Computed values

Ru(0001) (clean surface), surface Ru atom (bonded to 9 Ru, and to O of the adsorbate; 0.1 Å above the adsorbate-free surface's top heavy atom; one of 2 alike) beside intact adsorbed 2,2,6,6-tetramethyl-3,5-heptanedione (enol), coverage 0.63 per nm²
functional: r²SCAN on r²SCAN+rVV10 geometries
Ru Bader charge (ground state): 0.11 e
net Bader charge of the core-ionized ruthenium atom, core-hole charge included: -0.17 e
difference between the highest and lowest initial-state Ru 3d5/2 shifts of like atoms: 0.16 eV